DFT results

formula; system; functional; remark; result
L21 AlTiCu2; -; DFT (PBEsol); not checked against measurements; "ballistic-limit conductance per cross-sectional area, current crossing the (001) plane 0.613 ×10¹⁵ S/m²; ballistic-limit conductance per cross-sectional area, current crossing the (110) plane 0.654 ×10¹⁵ S/m²; ballistic-limit conductance per cross-sectional area, current crossing the (111) plane 0.697 ×10¹⁵ S/m²; ⟨G/A⟩ in the ballistic limit, averaged over all plane normals 0.661 ×10¹⁵ S/m²"
Chevrel-phase Mo3S4; at the r2SCAN equilibrium geometry; HSE06 hybrid DFT; -; "ballistic-limit conductance per cross-sectional area, current crossing the (0001) plane 0.160 ×10¹⁵ S/m²; ballistic-limit conductance per cross-sectional area, current crossing the (10-10) plane 0.150 ×10¹⁵ S/m²; ballistic-limit conductance per cross-sectional area, current crossing the (11-20) plane 0.151 ×10¹⁵ S/m²; ballistic-limit conductance per cross-sectional area, current crossing the (10-11) plane 0.155 ×10¹⁵ S/m²"